Computed values

Mn3Fe3Ni4 in P4/mmm, (110) surface, 5.2 Å film by DFT (r2SCAN) -> near-Fermi-level density of states (DOS, window half-width ≈ 0.2 eV) 0.734 states/eV per atom, spin polarisation in the vicinity of the Fermi level -58.01 %, maximum local spin moment 4.021 μB
PtPd5 in C2/m, (100) surface, 4.5 Å film by DFT (r2SCAN) -> near-Fermi-level density of states (DOS, window half-width ≈ 0.2 eV) 2.055 states/eV per atom
Rh$_{4}$Co (110) in I4/m, tetragonal, thickness t = 8.3 Å by r2SCAN+rVV10 -> near-Fermi-level density of states (DOS, window half-width ≈ 0.2 eV) 1.386 states/eV per atom, spin polarisation in the vicinity of the Fermi level -12.16 %, maximum local spin moment 2.298 μB
LaRhAl2 in Cmcm, (110) surface, 11.8 Å film by hybrid DFT (HSE06) -> near-Fermi-level density of states (DOS, window half-width ≈ 0.2 eV) 0.571 states/eV per atom
Pt$_{2}$PdSn$_{6}$ (10$\bar{1}$0) in P$\bar{3}$m1, trigonal, thickness t = 7.9 Å by DFT-PBEsol (remark: doubtful) -> near-Fermi-level density of states (DOS, window half-width ≈ 0.2 eV) 0.551 states/eV per atom
AgCu$_{4}$ in P4/mmm, tetragonal by DFT (r2SCAN) -> near-Fermi-level density of states (DOS, window half-width ≈ 0.2 eV) 0.291 states/eV per atom
Nb6Mo in C2/m, (100) surface, 15.3 Å film by SOGGA -> near-Fermi-level density of states (DOS, window half-width ≈ 0.2 eV) 1.167 states/eV per atom
AuIn$_{3}$ in Pmmn, orthorhombic by r2SCAN+D3(BJ)-ATM+SOC (remark: doubtful) -> near-Fermi-level density of states (DOS, window half-width ≈ 0.2 eV) 0.411 states/eV per atom
Y3Pt2Ga4 in C2/m, (001) surface, 15.4 Å film by DFT-PBEsol -> near-Fermi-level density of states (DOS, window half-width ≈ 0.2 eV) 0.561 states/eV per atom
LaIrAuGa$_{2}$ (100) in P4/nmm, tetragonal, thickness t = 6.4 Å by DFT-PBEsol -> near-Fermi-level density of states (DOS, window half-width ≈ 0.2 eV) 0.585 states/eV per atom
MgNiSi (010) in Pnma, orthorhombic, thickness t = 9.9 Å by DFT (r2SCAN) -> near-Fermi-level density of states (DOS, window half-width ≈ 0.2 eV) 0.400 states/eV per atom
MnFe$_{3}$Co in Imm2, orthorhombic by DFT (LDA) -> near-Fermi-level density of states (DOS, window half-width ≈ 0.2 eV) 1.649 states/eV per atom, maximum local spin moment 0.198 μB